Calculated properties

clean W(110), reaction Mo(C6H6)2 → C12H11Mo* + H* (by C-H scission) at a full inhibitor layer of aniline (bound by aniline → C6H6N* + ½ H2; 2.0 per nm²), less one molecule per cell,, 1.48 nm² cell, gas at 10 Pa
functional: transition-state theory on optB88-vdW//r2SCAN+rVV10
remark: not checked against measurements; a structure isn't fully relaxed; an unconfirmed saddle; with estimated vibrations
log10 of the reaction probability per collision (250 °C): 0.0

bare TiN(100) surface, reaction Mo(NtBu)2(NMe2)2 → Mo(NtBu)2(NMe2)* + NMe2* (Mo(NtBu)2(NMe2)2 = bis(tert-butylimido)bis(dimethylamido)molybdenum) at a full inhibitor layer of aniline (bound by aniline → C6H6N* + ½ H2; 4.5 per nm²), 1.78 nm² cell, gas at 10 Pa
functional: transition-state theory on optB88-vdW//r2SCAN+rVV10
remark: not checked against measurements; from a constrained structure, not a true saddle; with estimated vibrations
log10 of the reaction probability per collision (250 °C): -55.6

bare Mo(110), reaction AcOH → C2H3O* + O* + H* (in which further bonds part too; AcOH = acetic acid), 1.12 nm² cell, gas at 10 Pa
functional: transition-state theory on optB88-vdW//r2SCAN+rVV10
remark: r2SCAN+rVV10 missed its lab check on sticking probabilities
log10 of the reaction probability per collision (250 °C): 0.0

amorphous Al2O3 with 7.2 OH per nm², reaction O-H* + MoOCl4 → O-MoOCl3* + HCl at a full inhibitor layer of acetylacetone (enol) (bound by Hacac + OH* → C5H7O2* + H2O; 3.6 per nm²), 1.11 nm² cell, gas at 10 Pa
functional: transition-state theory on rev-vdW-DF2//r2SCAN+rVV10
remark: not checked against measurements; from a constrained structure, not a true saddle; one patch of a glass that a learned potential made; the slab has a lower form; with estimated vibrations
log10 of the reaction probability per collision (400 °C): -14.5

amorphous HfO2 with 6.7 OH per 100 Å² of surface, reaction O-[C4H12NSi]* + HfCp(OMe)3 → O-Hf(C5H5)(OMe)2* + [C4H12NSi]OMe (HfCp(OMe)3 = (cyclopentadienyl)trimethoxohafnium) at a full inhibitor layer of bis(dimethylamino)dimethylsilane (bound by SiMe2(NMe2)2 + H* → SiC4H12N* + C2H7N; 1.7 per nm²), 1.19 nm² cell, gas at 10 Pa
functional: transition-state theory on ωB97M-V//r2SCAN+rVV10
remark: not checked against measurements; no saddle was found; one patch of a glass that a learned potential made; the products lie above the transition state; with estimated vibrations
log10 of the reaction probability per collision (250 °C): -9.3